Simulation summary

At the PET-OMat-S (machine-learned potential) level, Fe incorporated on the Ga sublattice (site 2 of 3) in As5Ga5InP (#3) (1 in 10) shows a substitution energy of 1.63 eV. At the PBEsol level, Mg incorporated on the In sublattice in Au4InSn2 intermetallic (#55) (1 in 4) shows a substitution energy of -0.42 eV. According to PET-OMat-S (machine-learned potential), Ir incorporated on the Ni sublattice in a sheet of nickel disulfide (1 in 8) has a substitution energy of 1.01 eV. At the r2SCAN level, Bi incorporated on the Sr sublattice in BaSr2Sc2O6 (barium strontium scandium oxide) (#139) (1 in 6) shows a substitution energy of 5.63 eV. At the SevenNet-l3i5 (machine-learned potential) level, Bi incorporated on the C sublattice in AgCNO (#11) (1 in 8) (remark: doubtful: it includes the strain energy of another functional's geometry) shows a substitution energy of 3.14 eV. At the PBEsol level, Ge substituting for Si in LiAlSi (F-43m) (1 in 16) shows a substitution energy of -0.27 eV. At the r2SCAN level, Si substituting for N in InGaNSb (Pmn21) (1 in 8) shows a substitution energy of 0.06 eV. At the optB88-vdW level, P substituting for C (site 1 of 2) in C (R-3m) (1 in 64) (remark: doubtful: it includes the strain energy of another functional's geometry) shows a substitution energy of 3.48 eV.